DFT results

When BaRh₂B₂ (space group No. 139) is calculated with r2SCAN, the width of the photon-energy interval showing hyperbolic behaviour is 0.00 eV, the C* is 4, the lightness in CIE L*a*b* colour space is 68, the colour coordinate a* is -3, the CIELAB b* is 2 and the smallest eigenvalue of the plasma frequency tensor is 2.38 eV. When LiCa₂Pd₂ (space group No. 71) is calculated with r2SCAN, the volume per atom is 21.4 Å³ per atom. When CaBeC (space group No. 62) is calculated with r2SCAN+rVV10, the crystal density is 2.46 g cm⁻³, the formation energy with respect to competing phases is 54 meV per atom and the cohesive energy per atom is 4.78 eV/atom. We ran HSE06 on metaarsenous acid (space group No. 29) and found that its calculated E_gap is 4.94 eV. We ran r2SCAN on SrBiO2I (space group Cmcm) and found that its thermal pressure coefficient at room temperature (r2SCAN) is 1.94 MPa/K and its isentropic pressure derivative of temperature (∂T/∂p)_S at room temperature (r2SCAN meta-GGA) is 10.1 K/GPa. When dicalcium silicide (space group No. 225) (start: r²SCAN) is calculated with G0W0 from r2SCAN, the lowest direct QP gap from one-shot GW starting from r2SCAN is 1.34 eV and the energy difference between the lowest direct and fundamental quasiparticle gaps (G₀W₀, r²SCAN starting point) is 0.07 eV. In experiments on Ca2Si (Pnma), the band gap is 0.9 eV (298 K). When CuPt-type PdAg is calculated with isotropic Eliashberg theory in PBEsol, the isotropic Migdal–Eliashberg critical temperature is 0.0 K. When BaSr₃H₄I₄ (space group No. 25) is calculated with DD-r2SCANH with spin-orbit coupling, the calculated E_gap is 4.67 eV. When Na₂ThSb₂ (space group No. 164) is calculated with r2SCAN+rVV10, the calculated lowest direct bandgap is 1.44 eV. When Li₄CuCl₃ (space group No. 221) (start: r²SCAN) is calculated with G0W0 from r2SCAN, the lowest direct QP gap from one-shot GW starting from r2SCAN is 4.50 eV and the energy difference between the lowest direct and fundamental quasiparticle gaps (G₀W₀, r²SCAN starting point) is 0.07 eV. When MoCoB (space group No. 62) is calculated with r2SCAN, the formation energy per atom is -0.38 eV/atom. When Cu3Tl2Al8Pb2 (space group I4/mmm) is calculated with r2SCAN, the magnetic moment is 0.00 Bohr magnetons per atom. When K₂MgSe₂ (space group No. 72) is calculated with r2SCAN+rVV10, the magnetic moment is 0.00 Bohr magnetons per atom. We ran r2SCAN+rVV10 on HgBeCl3 (space group P-1) and found that its magnetic moment is 0.00 Bohr magnetons per atom. When K₂Ta₂WO₉ (space group No. 157) is calculated with HSE06, the calculated E_gap is 3.37 eV. When potassium trisulfide (space group No. 36) is calculated with r2SCAN, the magnetic moment is 0.00 Bohr magnetons per atom. We ran HSE06 on NaMgAs (space group No. 129) and found that its calculated lowest direct bandgap is 1.80 eV. When CaRhPdGe2 (space group I-4m2) is calculated with r2SCAN, from the optical spectrum, the Drude plasma frequency is 4.27 eV. When Cd4P2Se (space group P42/nmc) is calculated with r2SCAN, the volume per atom is 25.3 Å³ per atom. When tetragonal CsPb₂Cl₅ is calculated with DD-RSH-CAM with spin-orbit coupling, the calculated lowest direct band-to-band transition energy minus band gap in DD-RSH-CAM is 0.20 eV. We ran PBEsol, from the optical spectrum on BaPb₂AuO₆ (space group No. 65) (wavelength: 633, thickness: 200) and found that its Drude plasma frequency is 2.15 eV. When LiSrH₂Br (space group No. 129) is calculated with PBEsol, the formation energy per atom is -0.95 eV/atom. We ran r2SCAN on La₃Pt₄Zn₄ (space group No. 71) and found that its formation energy per atom is -0.96 eV/atom. We ran r2SCAN on Li₂CdGeSe₄ (space group No. 31) and found that its crystal density is 4.32 g cm⁻³, its formation energy with respect to competing phases is -22 meV per atom and its cohesive energy per atom is 3.17 eV/atom. In experiments on Li2CdGeSe4 (orthorhombic), the density is 4.357 g/cm³ (X-ray density).